Simulation summary

We ran DFT (PBEsol) on Ca3SbCl3 [Pm-3m, No. 221] and found that its theoretical density is 2.833 g/cc, its avg. NN distance rNN is 2.944 Å, its a-axis lattice constant is 5.889 Å and its mean bond length between the Sb site and its 6 nearest neighbours is 2.944 Å.